Computed values

| Crystal | Space group | Functional | Lattice thermal conductivity κ$_{a}$ at room temperature from r2SCAN BTE calculations [W/m·K] | κ$_{lat}$,b (300 K, BTE, r2SCAN) [W/m·K] | κ$_{ph}$ ∥ c (300 K, BTE, r2SCAN) [W/m·K] | Thermal-conductivity-weighted median phonon mean free path at room temperature from r2SCAN BTE calculations [nm] | Directionally averaged lattice thermal conductivity κ$_{l}$ at room temperature for a monoisotopic composition (Peierls–Boltzmann equation, r2SCAN) [W/m·K] | Four-phonon contribution to the total scattering rate of heat-carrying phonons at room temperature (BTE, r2SCAN) [%] |
|---|---|---|---|---|---|---|---|---|
| beta-GaO(OH) | Pmn21 | DFT (r2SCAN) | 17.12 | 9.84 | 10.44 | 31.9 | 12.58 | 4.5 |